optPBE-vdW run on Ag2GeSbS4 [Pmn21], (110) surface, 10.3 Å film (remark: doubtful: it includes the strain energy of another functional's geometry) finished: specific surface energy = 0.10 J/m²
PET-OMat-S (machine-learned potential) run on Nb₆TaTi [Amm2], substitutional Zr on the Nb site (site 2 of 4), 1 in 24 finished: ΔE_sub = 0.34 eV
PBEsol+DMFT run on VTa₄N₅ [P-6m2], substitutional Bi on the vanadium site, 1 in 4 finished: largest screened d-shell local moment in the paramagnetic phase = 0.321 μB, largest unscreened (instantaneous) d-shell local moment = 1.768 μB
DFT-LDA run on Cu2Sb2Se5 [C2/m], sheet, 1 layer finished: electron work function = 5.59 eV
r²SCAN run on A15 triniobium aluminide, substitutional Re on the Nb site, 1 in 24 finished: a-axis lattice constant = 5.167 angstrom, average distance from the dopant site to its 14 nearest neighbors = 2.963 angstrom, volume change per atom = -0.897 %
r2SCAN+D3(BJ) run on nickel phosphorus triselenide [R-3], freestanding sheet, 1 layer (remark: not the ground state) finished: IP = 5.21 eV
PET-OMat-S (machine-learned potential) run on Y₂SSe₂ [Cmcm], neutral He interstitial, 30-atom cell, from the pure elements finished: ΔEf = 0.47 eV
PET-OMat-S (machine-learned potential) run on HfTi2GeO8 [Pm], neutral H interstitial, 24-atom cell, from the pure elements finished: ΔEf = 0.34 eV
DFT-LDA run on InPt₂U₂(100) surface [P4₂/mnm], 14.8 Å film finished: density of electronic states g(E) within roughly 0.2 eV on either side of the Fermi level = 2.330 states/eV per atom, spin polarization ratio near the Fermi energy = 42.73 %, maximum local spin moment = 1.989 μB
r²SCAN run on Ga₂MnS₃Te [P1], substitutional Zn on the Ga site (site 1 of 2), 1 in 10 finished: ΔE_sub = 0.80 eV
MACE-MPA-0 (machine-learned potential) run on SnTiScN(10-10) surface [P6₃mc], 13.7 Å film finished: specific surface energy = 1.56 J/m²
HSE run on HgCs₄P₂(11-20) surface [R-3m], 12.2 Å film finished: average nearest-neighbor distance = 3.025 angstrom, vertical distance between the film's topmost and bottommost nuclei = 9.755 angstrom, closest atom–atom distance = 2.395 angstrom
rVV10 run on PdPtTe₂Se₂(010) surface [P2₁/c], 16.3 Å film finished: electron work function = 4.98 eV
HISS run on Ru₂WTa₃(101) surface [P4/mmm], 9.0 Å film finished: calculated bandgap energy = 0.00 eV
rVV10 run on ZrTl₂Br₆ [R-3], substitutional Cd on the Tl site, 1 in 8 finished: net spin magnetisation per cell = 1 μB, maximum local spin moment = 0.354 μB
r²SCAN run on rutile titania [P4₂/mnm], substitutional Lu on the Ti site, 1 in 8 finished: ΔE_sub = 1.68 eV